Simulation summary

Within HSE06 on r2SCAN geometries, an O atom (bonded to 3 Ga; 3.19 Å from the defect) at interstitial H (charge +1; as a hydroxyl; nearest metals Ga at 2.2 Å, Ga at 2.4 Å, Ga at 2.5 Å, In at 2.9 Å and Ga at 3.3 Å) in amorphous oxide of In and Ga in the atomic ratio 1:2 (remark: such values missed their lab check; a learned potential made the glass) is found to have a ¹⁷O quadrupolar coupling constant C_Q of 4.29 MHz.
Ti-for-W substitution at the CSL interface of tetragonal WSi2(110) and TiN(111) (N-terminated) (one solute per 0.71 nm² of interface, lattice-matched at 4:9 surface cells with a 0.2° twist, mismatch strain of 1.2% and 0.4% taken up by TiN) was studied in PBEsol (remark: the same calculation in r2SCAN missed its lab check; an idealized interface, with no sites tried inside the TiN; the fracture surfaces are metastable), where its solute-induced change in the work of separation per solute atom in the Rice-Wang model, solute on the TiN side after fracture (negative = embrittling) equals -2.51 eV.
an unsaturated As bond with As, Ga and In back-bonds, one each, near the interface of Al2O3 on As-terminated In0.5Ga0.5As(001) (1.4 Å into the In0.5Ga0.5As from interface 2, the lower As-terminated (001) face of In0.5Ga0.5As against Al2O3, total charge 0, reaction: among the atoms of As-H + HCl, a step that breaks As-H, As-H and Ga-As and forms As-As and H-H) was studied in HISS + transition-state theory with a kT/h prefactor (remark: one path at one site in one model; a more direct path may be much lower; not checked against measurements), where its log10(kf/s⁻¹) with zero-point energy correction at 125 °C equals -13.9, its log10(kf/s⁻¹) with zero-point energy correction at 400 °C equals -2.7, its log10 k_−1 (k_−1 in s⁻¹, reverse step, ZPE-corrected) at 125 °C equals 1.6 and its log10 k_−1 (k_−1 in s⁻¹, reverse step, ZPE-corrected) at 400 °C equals 6.4.
Within PW6B95-D3(BJ)//ωB97X-D3(BJ), an intermediate of the gas-phase ligand exchange ZrCl4 + BBr3 → ZrBrCl3 + BBr2Cl (singlet, with both the old and the new bonds) (remark: not checked against measurements) is found to have a 298 K enthalpy referenced to the isolated reactants of -28.8 kJ/mol.
An ordered monolayer of the carboxylic acid C7H6O2 (R-COOH → RCOO* + ½ H2, R = phenyl) on bare Re(0001) (3.81 molecules per nm², 2 per cell) was studied in r2SCAN+rVV10 on rev-vdW-DF2 geometries (remark: this kind of calculation missed its lab check; such changes were mostly too negative; a ring has leant over, and binds through its carbons), where its work function change upon coating equals -1.58 eV.
Within r2SCAN, Zn2SnO4 (P4122) with Si at 1.5×10²¹ cm⁻³ on 6.25% of Zn sites (periodic array of neutral dopants, site beside 4 O, at the undoped r2SCAN lattice, site symmetry 2) (remark: not checked against measurements; another form is close in energy, and other methods may prefer it) is found to have a stress-free strain along c of 0.281 %, a lattice strain perpendicular to the c axis upon cell relaxation of 0.254 %, a relative change in lattice parameter per unit dopant concentration of 1.71 Å³ and a theoretical strain-induced band-gap shift (dopant lattice strain only) of -0.033 eV.
An In atom (bonded to 5 O at 2.09 to 2.22 Å) in amorphous indium gallium zinc oxide with an atomic ratio of In:Ga:Zn = 10:1:1 (undefected host, quenched structure no. 7) was studied in HSE06 on r2SCAN geometries (remark: such values missed their lab check, which had only other elements; a learned potential made the glass), where its ¹¹⁵In quadrupole coupling C_Q (eQV_zz/h) equals -220 MHz.
Rhodium diffusion by exchange with a vacancy in orthorhombic titanium monosilicide (Pnma) (replacing silicon, paired with a silicon vacancy, with b < c < a) was studied in r2SCAN (remark: not checked against measurements), where its vacancy–solute binding energy, positive for attraction equals 0.32 eV.
Within RPBE//rev-vdW-DF2, the reaction SiH2Cl2* → SiH2Cl* + Cl* on Co/Si-terminated CoSi(100) precovered with 13.7 Si per nm² (1.17 nm² cell) (remark: the reactant is unbound in this method, so this means little) is found to have an energy barrier for the surface reaction from the adsorbed initial state of 0.76 eV.
Within B3LYP-D4/C-PCM with no outer waters, [Zn(C5H7O2)2(H2O)2](aq) (octahedral, singlet, ligand bound by 4 carbonyl O; ligand, in any protonation state: acetylacetonate) is found to have a largest harmonic wavenumber of 3835 cm^-1.
Within rev-vdW-DF2, the band of the rock of CH3 bonded to C (mixed with the rock of CH3 bonded to N; the higher in wavenumber of 2 such; one mode per cell) at the reacting site before the step O-H* + (O)2Hf(NEtMe)2* → (O)3Hf(NEtMe)* + HNEtMe (earlier: Hf(NEtMe)4 binds at O-H and loses NEtMe as HNEtMe, then the grafted group loses NEtMe as HNEtMe to another O-H) on amorphous SiO2 with 4.1 OH/nm² (simulation cell of 1.5 nm²) (remark: such values missed their lab check in r2SCAN+rVV10; one small patch, and a learned potential made the glass) is found to have a ν̃_harm of 1046 cm^-1.
Within HISS, La on Al's site next to a vacancy of O in α-Al2O3 (R-3c) (net spin 0 μB at charge +2 and 1 μB at charge +1, in a metastable form at charge +2) (remark: this method missed its lab check) is found to have a double donor level (2+/1+) above Ev of 4.53 eV and a double donor level (2+/1+) below Ec of 4.92 eV.
CH3CH2OH(ads) → CH3CH2O(ads) + H(ads) on MeCp-covered Ir(111) (1.9 MeCp/nm²) (A = 1.61 nm²) was studied in optB88-vdW//rev-vdW-DF2 (remark: the same calculation in rev-vdW-DF2 missed its lab check on clean surfaces' barriers), where its energy barrier for the surface reaction from the adsorbed initial state equals 0.65 eV and its Ea of the reverse step, with the products adsorbed apart as the reference equals 0.56 eV.
Within HSE06 on r2SCAN geometries, an O atom (bonded to 3 In and 1 Zn; to 2 In and 2 Zn without the defect; 3.05 Å from the defect) at an O vacancy holding one H (charge -1; as H on metal; the missing O was bonded to 4 Zn; nearest metals Zn at 1.6 Å, Zn at 1.6 Å, Zn at 1.8 Å, Zn at 2.1 Å and Zn at 3.3 Å) in amorphous oxide of In and Zn in the atomic ratio 1:2 (remark: such values missed their lab check; a learned potential made the glass; it may ionize in a larger cell; metals trap two of the electrons, and in HSE06 such forms are almost never as stable as charge +1; the sign means little, as η is near 1) is found to have a ¹⁷O quadrupolar coupling constant C_Q of -1.14 MHz.
Ga on Hf's site next to Ta on Hf's site in HfZrO4 (Pc) (polar orthorhombic phase, Hf and Zr in alternate (001) planes, charge -2, atom: Ga with 5 O at 1.99 to 2.47 Å, part of the defect) was studied in PBEsol ΔSCF on r2SCAN geometries (remark: such values missed their lab check, which had only other elements), where its Ga 2p core-level shift with respect to Ga_Hf in the -1 charge state equals -1.66 eV.
Within r2SCAN, a Ga atom (with a share of the trapped electrons; neighbours O at 1.93, 1.94, 2.02 and 2.04 Å; nearest metal In at 2.80 Å; 3.29 Å from the defect) at interstitial H (charge -1; as a hydroxyl; nearest metals Ga at 2.5 Å, In at 2.7 Å, In at 2.8 Å, In at 3.0 Å and In at 3.1 Å) in amorphous oxide of In and Ga in the atomic ratio 2:1 (remark: a learned potential made the glass; it may ionize in a larger cell; metals trap two of the electrons, and in HSE06 such forms are almost never as stable as charge +1; includes a lasting rearrangement of the glass) is found to have an increase in s-electron count within the atomic sphere relative to the same atom without the defect of 0.07.
Within HSE06 on r2SCAN geometries, a Ga atom (bonded to 4 O; 2.45 Å from the defect) at interstitial H (charge +1; as a hydroxyl; nearest metals Ga at 2.4 Å, Zn at 2.5 Å, Ga at 2.6 Å, Zn at 3.1 Å and Zn at 3.1 Å) in amorphous Ga-Zn oxide (Ga:Zn = 1:1) (remark: such values missed their lab check; a learned potential made the glass; includes a lasting rearrangement of the glass) is found to have a ⁷¹Ga quadrupole coupling constant (C_Q) of 14.7 MHz.
Within HSE06 ΔSCF on r2SCAN+rVV10 geometries, an O atom (in C6H14O2Ti; bonded to C and Ti, and to Hf of the surface) of the adsorbed product of the step O-H* + O-Ti(OiPr)3* → (O)2Ti(OiPr)2* + iPrOH (earlier: Ti(OiPr)4 binds at O-H and loses OiPr as iPrOH) on hydroxylated m-HfO2(-111) with terminal and bridging OH coverages of 2.3 and 2.3 nm⁻² (at a coverage of 0.76/nm²) (remark: its lab check passed, but had no case like this; the product may have lower forms) is found to have an O 1s core ionization energy (relative to the vacuum level of the surface with no adsorbate, calibrated using one experimental peak) of 535.95 eV and an O 1s CLS relative to the substrate component of 0.75 eV.
Mg_Ga point defect close to the interface of amorphous Al2O3 on amorphous InGaZnO4 (d = 0.2 Å from interface 2 into a-InGaZnO4, local coordination 5 × O) was studied in r2SCAN (remark: one site in one model; involves a charge at which the stack's own anions bond to each other; the same calculation in HSE06 missed its lab check), where its effective correlation energy U (negative for negative-U behavior), charge state 0 equals 0.10 eV.
Si3Ge (P-4m2) with O on 2.08% of the Si sites (7.5×10²⁰ cm⁻³) (ordered alloy, periodic array of neutral dopants, site beside 2 Si and 2 Ge, at the undoped r2SCAN lattice, site symmetry mm2, no spin-orbit coupling) was studied in HSE06 on r2SCAN geometries (remark: not checked against measurements; the conduction band edge is ill-defined), where its conduction band edge shift ΔEc on doping (lowest split level) equals -0.138 eV, its spectral weight of the lowest CBM-derived level equals 38 %, its energy shift on doping of the second-lowest component of the split conduction band minimum equals 0.333 eV and its spectral weight of the first excited sublevel of the split conduction band minimum (CBM) equals 49 %.
A substitutional platinum atom (PtC) in diamond (carbon) (q = -1, S = 3/2, approximately Td symmetry) was studied in DD-PBE0 on HSE06 geometries, where its net spin magnetization summed over all C sites equals 2.11 electrons and its net spin magnetization summed over all Pt sites equals 0.89 electrons.
the binding of the H3SiO4⁻ anion to [VO(H2O)5]²⁺ yielding [VO(H3SiO4)(H2O)4]⁺ + H2O in water (ligand, in any protonation state: silicate) was studied in ωB97M-V/SMD//B3LYP-D4 with no outer waters (remark: this method missed its lab check; the method's mean absolute error on like measurements is 9.3 log units), where its log10 of the stability constant at 25 °C equals 17.3 and its standard reaction Gibbs energy at 25 °C equals -99.0 kJ/mol.
Al(C2H5)2F/D0_23-ZrAl3(110) (Al-terminated) was studied in r2SCAN+rVV10//rev-vdW-DF2 (remark: the same calculation in rev-vdW-DF2 missed its lab check; some starts fell apart, so it may be short-lived), where its adsorption energy, with more negative values meaning stronger binding equals -1.95 eV and its formation energy taking Al(s), CH4(g), HF(g) and H2(g) as the reference states equals -0.13 eV.
The reaction Ti-O + HCl → Ti-Cl + H-O of one molecule with one Ti-O bond in amorphous TiO2 (at one 1.92 Å bond picked for a low transition state, with the attacked Ti bonded to 5 O, and the leaving O to 3 Ti at angles of 101° and 131° to the bond) was studied in PBE0-D3(BJ) on r2SCAN+rVV10 geometries (remark: a learned potential made the glass; the attacked bond doesn't fully break), where its theoretical gamma-point energy gap of the simulation cell at the TS geometry equals 4.75 eV and its theoretical Eg(Γ) of the product cell equals 4.75 eV.
Within PBEsol, a missing tungsten atom (VW) in tetragonal tungsten disilicide (I4/mmm) (remark: the same calculation in r2SCAN missed its lab check on diffusion in compounds; may not be converged with the cell's size) is found to have an effective E_f of the defect in stoichiometric material at 300 °C of 2.00 eV.
the second transition state for Si–N bond breaking in aqueous SiCN etching by H2O with the aid of NH3 (cluster model Si(CH3)2(NH2)-NHSiH3) (3 further explicit waters, etchant at 1 mol/L, associative path; at this point: Si-N breaks and 2 H transfers) was studied in B3LYP-D4/C-PCM, where its interatomic distance r(Si-N) for the bond to the departing group equals 1.979 Å and its imaginary frequency magnitude equals 1030 cm^-1.
Within r2SCAN+rVV10, the band of the rock of CH3 bonded to Si and W (mixed with the rock of CH3 bonded to Si; the higher in wavenumber of 2 such; one mode per cell) at the reacting site after the step SiMe3(NMe2) → SiMe3* + NMe2* on clean W(110) (simulation cell of 1.1 nm²) (remark: the product may have lower forms) is found to have a proportion of the band due to the named motion of 59 %.
oxygen interstitial near the heterointerface of an amorphous HfO2 film on amorphous InGaZnO4 (depth 0.7 Å in amorphous InGaZnO4 measured from interface 1, bonds to 1 In and 1 O in the +1 charge state and to 1 Ga, 1 In and 1 Zn in the -2 state) was studied in HISS (remark: one site in one model; a metastable level in HSE06; the glass itself may hold the carrier; the defect moves or rebonds away from this site; its depth differs with its charge; the same calculation in HSE06 missed its lab check), where its ε(0/-1) − E_VBM, a-InGaZnO4 equals 3.35 eV.
Within TASK on r2SCAN geometries, O-doped Ge (Fd-3m, 6.8×10²⁰ cm⁻³, 1.56 at.% substitutional O) (periodic array of neutral dopants, at the undoped r2SCAN lattice, site symmetry mm2, no spin-orbit coupling, conduction band edge taken at L) (remark: not checked against measurements; another form is close in energy, and other methods may prefer it; its carriers are neither clearly free nor bound; the valence band edge is ill-defined) is found to have a shift on doping of the fourth-lowest level into which the valence band edge splits of 0.479 eV and a spectral weight of the fourth-lowest level into which the valence band edge splits of 18 %.
a single Hf adatom at a close-packed step of Nb(110) was studied in transition-state theory on PBEsol (remark: the same calculation in r2SCAN+rVV10 missed its lab check on barriers), where its rate constant k(25 °C) per path for hops along the step's lower edge equals 2.1e+06 s⁻¹, its rate constant k(100 °C) per path for hops along the step's lower edge equals 3.1e+07 s⁻¹, its rate constant k(250 °C) per path for hops along the step's lower edge equals 7.1e+08 s⁻¹ and its rate constant k(400 °C) per path for hops along the step's lower edge equals 4e+09 s⁻¹.
A silver-for-magnesium substitution (AgMg) in magnesium oxide (μ_tot(q = +2) = 1 μB, μ_tot(q = +1) = 2 μB) was studied in HISS, where its configuration coordinate displacement ΔQ for the +2/+1 transition equals 1.36 amu^½ Å and its largest single-atom relaxation between charge states +2 and +1 equals 0.14 Å.
An In atom (bonded to 5 O; to 6 O without the defect; 2.35 Å from the defect) at an O vacancy (charge +2; the missing O was bonded to 2 In, 1 Ga and 1 Zn; nearest metals In at 2.3 Å, In at 2.5 Å, Ga at 2.5 Å, Zn at 2.5 Å and In at 3.3 Å) in amorphous indium gallium zinc oxide with an atomic ratio of In:Ga:Zn = 1:2:1 was studied in HSE06 on r2SCAN geometries (remark: such values missed their lab check, which had only other elements; a learned potential made the glass), where its ¹¹⁵In quadrupole coupling C_Q (eQV_zz/h) equals 325 MHz.